Calculated properties

| formula | system | method | remark | ground-state q_Bader(As) [e] | Bader atomic charge q(As) in the core-hole final state, hole charge counted [e] |
|---|---|---|---|---|---|
| pristine GaAs(110) | surface As atom (bonded to H and 3 Ga; 0.4 Å below the adsorbate-free surface's top heavy atom) beside the adsorbed product of the step H2 → H* + H* (H2 dissociates at a bond to H), coverage 0.74 per nm² | r²SCAN on r²SCAN+rVV10 geometries | the product may have lower forms | -0.29 | -0.37 |